Simulation summary

With PET-OMat-S (machine-learned potential), we obtain for Co6AsP in C2 (-1.5% biaxial strain in the (010) plane) a mean atomic volume of 11.2 Å³ per atom.